Q: What does DFT-HSE06 give for lanthanum monogermanide (No. 62) (remark: doubtful: it includes the strain energy of another functional's geometry)?
A: The formation energy is -0.95 eV atom⁻¹.

Task: estimate the DFT-PBEsol result for LaAlPAs (No. 160).
Answer: effective mass of electrons 0.17 m_0